With PET-OMAD-S (machine-learned potential), we obtain for MgLaCu2 (P63/mmc) a Hill shear modulus of 21.32 GPa, a VRH Young's modulus of 57.53 GPa, a C11 of 88.29 GPa, a C12 of 48.14 GPa, a C13 of 51.04 GPa and a C33 of 95.92 GPa. Calculations on InGa5P6 (P31m) with HSE06 yield a calculated smallest direct gap of 2.067 eV.